Calculated properties

Sn3Pt2S10 (C2/m, monoclinic), sheet, 1 layer by r²SCAN+D3(BJ) -> reciprocal of the direction-averaged inverse hole effective mass 0.582 m0
ZrS2 (zirconium disulfide) (R-3m, rhombohedral), sheet, 4 layers by LDA -> reciprocal of the direction-averaged inverse hole effective mass 0.244 m0
Cs2NbSeCl5 (I4mm, tetragonal) by LDA -> reciprocal of the direction-averaged inverse hole effective mass 1.779 m0
KTl2AgH4 (Imm2) by EV93 -> reciprocal of the direction-averaged inverse hole effective mass 0.584 m0, 50th-percentile optical transition energy 3.932 eV
Li2RaSnSe4 (I-42m, tetragonal) by PBEsol -> reciprocal of the direction-averaged inverse hole effective mass 0.725 m0, modulus of rigidity (Hill average) 16.20 GPa, aggregate Young's modulus Y (VRH) 41.91 GPa, elastic constant C11 59.84 GPa, elastic constant C12 29.28 GPa
CoAlCl6 (C2, monoclinic) by HLE17 (remark: doubtful) -> reciprocal of the direction-averaged inverse hole effective mass 4.215 m0
Al6AsSb5 (C2) by LDA -> reciprocal of the direction-averaged inverse hole effective mass 0.195 m0
Cs2PbSn2Te4 (C2/m, monoclinic) by r2SCAN -> reciprocal of the direction-averaged inverse hole effective mass 0.504 m0
Cd2As2O7 (cadmium pyroarsenate) (P-1, triclinic) by PBEsol -> reciprocal of the direction-averaged inverse hole effective mass 1.741 m0
Ge2Bi2Se5 (P-3m1) by rSCAN -> reciprocal of the direction-averaged inverse hole effective mass 0.240 m0
Mg3Cd3SSe5 (Cm, monoclinic) by PBEsol+D3(BJ) -> reciprocal of the direction-averaged inverse hole effective mass 0.405 m0, energy relative to the composition-weighted average of Cd6SSe5 and Mg6SSe5 in their P31m forms 5.484 meV atom⁻¹
SrTe3 (P-421m) by HSE06 (remark: doubtful) -> reciprocal of the direction-averaged inverse hole effective mass 0.832 m0
ε-indium monoselenide, sheet, 2 layers by optB88-vdW -> reciprocal of the direction-averaged inverse hole effective mass 2.353 m0
cubic perovskite cesium cadmium chloride by LAK (remark: doubtful) -> reciprocal of the direction-averaged inverse hole effective mass 0.680 m0
Pb3Cd2S5 (C2/m, monoclinic) by MS-PBEl -> reciprocal of the direction-averaged inverse hole effective mass 0.282 m0
AsS2 (C2), sheet, 2 layers by rVV10 -> reciprocal of the direction-averaged inverse hole effective mass 0.423 m0